First-principles data

Compound, Space group, Method, Result
FeIr₂Mo, "I4/mmm, #139", DFT-r2SCAN, interband contribution to ε2 at 3 eV 33; interband contribution to ε2 at 5 eV 9.9
BaCuPuS₃, "Cmcm, #63", DFT-r2SCAN, E_f -1.86 eV per atom
Fe₈W₃Zr, "P3m1, #156", DFT-r2SCAN, volume per atom 13.4 Å³ per atom
Ti4Mn3Ru, P4/mmm, DFT-r2SCAN, volume per atom 14.0 Å³ per atom
TiIrGa2, Cmcm, DFT-r2SCAN, shear modulus 44.2 GPa; Young's modulus E 121 GPa; Poisson coefficient 0.37; density 10.1 g/cc; hydrostatic bulk modulus 156 GPa; universal elastic anisotropy index 1.9
MgNb4VO12, P1, r²SCAN+U, shortest Nb–O bond length 1.86 Å; shortest Mg–O bond length 2.03 Å; shortest V–O bond length 2.09 Å
ClMnO₆Se₂Sm, "P1̄, #2", r²SCAN+U, elastic stiffness constant C44 26.4 GPa; elastic stiffness constant C55 29.9 GPa; elastic stiffness constant C66 19.7 GPa; elastic stiffness constant C14 5.3 GPa; elastic stiffness constant C15 1.6 GPa; elastic stiffness constant C16 -1.9 GPa
AuIrTi, "C2/m, #12", DFT-r2SCAN, electric field gradient Vzz at Ti -1.59 ×10²¹ V/m²; η of the EFG at Ti 0.40; magnitude of the Ti quadrupole coupling constant 9.52 MHz; highest zero-field quadrupole resonance frequency of the Ti nuclei 2.01 MHz
CuPbSe₃Yb, "Cmcm, #63", DFT-r2SCAN, lead 6s occupation number per atom 1.9; occupied Pb 6s band center relative to the Fermi level -7.54 eV; lead 6p occupation number per atom 1.4; ytterbium 5d occupation number per atom 2.0; ytterbium 4f occupation number per atom 13.4; occupied Yb 4f band center relative to the Fermi level -1.22 eV
Pd₆Sn₂Sr₃, "Im3̄m, #229", DFT-r2SCAN, elastic stiffness constant C11 94.9 GPa; elastic stiffness constant C12 50.0 GPa; elastic stiffness constant C44 36.8 GPa
BBaGa₂Ir₂, "P4/mmm, #123", DFT-r2SCAN, D(EF) with spin-orbit interaction 0.49 per eV per atom
Ni₃O₂₄P₆Sb₂V, "R3, #146", r²SCAN+U, antimony 5p occupation number per atom 1.3; occupied Sb 5p band centre relative to the VBM -5.39 eV; phosphorus 3p occupation number per atom 1.0; occupied P 3p band centre relative to the VBM -5.63 eV; oxygen 2p occupation number per atom 5.0; occupied O 2p band centre relative to the VBM -3.62 eV
Mg₂PdRh₂Zn₅, "P4/mbm, #127", DFT-r2SCAN, interband contribution to ε2 at 0.5 eV 75; interband contribution to ε2 at 0.75 eV 57; interband contribution to ε2 at 1 eV 28; interband contribution to ε2 at 1.25 eV 20; interband contribution to ε2 at 1.5 eV 22; interband contribution to ε2 at 2 eV 14
ordered Hf₀.₅Zr₀.₅GeO₄, "I4̄m2, #119", DFT-r2SCAN, K/μ 2.35; longitudinal sound velocity vL 7.28 km s⁻¹; transverse elastic wave velocity vt 3.79 km s⁻¹; average speed of sound 4.24 km s⁻¹; T_Debye 556 K; amorphous limit of the lattice thermal conductivity 1.6 W m⁻¹ K⁻¹
alpha-O₈S₂Zr, -, DFT-HSE06, computed band gap 5.49 eV
MgPd₈V₂, "C2/m, #12", DFT-r2SCAN, Bader volume averaged over Mg sites 5.4 Å³; Bader volume averaged over V sites 10.2 Å³; Bader volume averaged over Pd sites 17.2 Å³
In₃Pt₂ScY₂, "Amm2, #38", DFT-r2SCAN, Bader volume averaged over Y sites 15.3 Å³; Bader volume averaged over Sc sites 11.6 Å³; Bader volume averaged over Pt sites 27.6 Å³; Bader volume averaged over In sites 27.0 Å³
NiPt3Al2, Cmmm, DFT-r2SCAN, "bare conduction-electron plasma energy Ep 4.27 eV; minimum principal-axis bare plasma energy ħω_p,min 3.33 eV; lowest plasmon frequency 19.67 eV; solar absorptance αs (opaque) 40 %; visible light transmission (VLT) through a 10 nm film 17 %; spectral width of the indefinite-permittivity range 0.00 eV"
Ge₂RhV₅, "P4̄m2, #115", DFT-r2SCAN, mean Bader effective charge QB of V 0.64 e; mean Bader effective charge QB of Rh -1.14 e; mean Bader effective charge QB of Ge -1.04 e
UReB4, Pbam, DFT-r2SCAN, elastic stiffness constant C44 219 GPa; elastic stiffness constant C55 239 GPa; elastic stiffness constant C66 243 GPa
gillespite (BaFeO₁₀Si₄), -, r²SCAN+U, K/μ 3.12; longitudinal sound velocity vL 6.16 km s⁻¹; transverse elastic wave velocity vt 2.92 km s⁻¹; average speed of sound 3.28 km s⁻¹; T_Debye 402 K; amorphous limit of the lattice thermal conductivity 1.1 W m⁻¹ K⁻¹
Ga₂MnO₄, "Fd3̄m, #227", r²SCAN+U, elastic stiffness constant C11 244 GPa; elastic stiffness constant C12 156 GPa; elastic stiffness constant C44 94.8 GPa
C₁₄H₁₃N₅OZn, "P1̄, #2", r²SCAN+rVV10, zinc 3d occupation number per atom 10; occupied Zn 3d band centre relative to the VBM -4.79 eV; carbon 2p occupation number per atom 2.8; occupied C 2p band centre relative to the VBM -5.34 eV; oxygen 2p occupation number per atom 4.9; occupied O 2p band centre relative to the VBM -3.70 eV
CsHgNpS₃, "Cmcm, #63", r²SCAN+rVV10, abs(m_spin) on Np (SOC) 3.55 μ_B; total spin moment (SOC included) 3.87 μB per formula unit